Simulation summary

diamond (C), substitutional mercury atom, total spin moment of 2 μB in the 0 charge state and 1 μB in the -1 charge state by HISS (remark: the spin is unsure; such values missed their lab check) → vertical emission energy if radiative (electron capture at charge 0) 2.78 eV, vertical photoionization energy (electron release from charge -1) 3.09 eV, vertical emission energy if radiative (hole capture at charge -1) 2.93 eV, vertical photoionization energy (hole release from charge 0) 3.24 eV
amorphous InZnO_x (In/Zn = 1/3), H that isn't a hydroxyl's at an O vacancy holding two H (charge +1; with a neutral H atom or a hole on O) by HSE06 on r²SCAN geometries (remark: a learned potential made the glass; such forms are almost never the stable ones; some sites aren't minima in HSE06; some sites ionize in HSE06) → isotropic ¹H hyperfine coupling (mean over 8 sites) 383 MHz, isotropic ¹H hyperfine coupling (lowest of 8 sites) 12 MHz, isotropic ¹H hyperfine coupling (highest of 8 sites) 777 MHz, scatter (1σ) of the isotropic ¹H hyperfine coupling (over 8 sites) 301 MHz
SiOCH model surface of methylated a-SiO₂ (2.8 Si-CH₃/nm², 1.4 OH/nm²), reaction O-H* + RuCpEt(CO)2 → O-Ru(C5H5)(CO)2* + C2H6 (RuCpEt(CO)2 = dicarbonyl(cyclopentadienyl)(ethyl)ruthenium) at a full inhibitor layer of bis(dimethylamino)dimethylsilane (bound by SiMe2(NMe2)2 + H* → SiC4H12N* + C2H7N; 0.7 per nm²), slab cell with a surface area of 1.45 nm² by HSE06-D3(BJ)//r²SCAN+rVV10 (remark: not checked against measurements; one patch of a glass that a learned potential made; the slab may have a lower form) → reaction energy (from the separated reactants to the adsorbed products) -0.24 eV
a free-standing (-201) film of 6 cation layers cut from β (C2/m) Ga2O3, indexed on a 12.2 × 3.0 × 5.8 Å cell, at +2% biaxial strain, bare by one-shot HSE06 on r²SCAN+rVV10 orbitals and geometries (remark: this method missed its lab check; the k-mesh can miss a band edge) → ionisation energy (from the bulk band edge, mean of both faces) 8.96 eV